Calculated properties

AsCo₂FO₄ [I4₁/amd] by r2SCAN+U+rVV10 => computed bandgap energy 3.13 eV
AlH₆NaSr [F4̄3m] by r2SCANh => computed bandgap energy 3.79 eV
AlAs₂CsS₅ [C2] by HSE06 => computed bandgap energy 3.31 eV
BSe₃Tl₃ [P2₁/m] by DD-RSH-CAM with spin-orbit coupling => computed bandgap energy 1.52 eV
LiFeO2 [I-42d] by PBE => computed bandgap energy 1.47 eV
CdAs2P2 [P21/c] by HSE06 => computed bandgap energy 0.51 eV
Cs₃P₇ [P4₁] by HSE06 => computed bandgap energy 3.12 eV
Ca₂NbO₆Sc [P2₁/c] by HSE06 => computed bandgap energy 4.91 eV